{"formula": "Cd(C₂H₆OS)₂(SCN)₂", "sg": "P1̄, no. 2", "xc": "r2SCAN+rVV10", "field gradient Vzz (O) [×10²¹ V/m²]": 16.8, "field gradient's asymmetry (O)": 0.18, "quadrupole coupling size (O) [MHz]": 10.4, "highest NQR line (O) [MHz]": 3.10}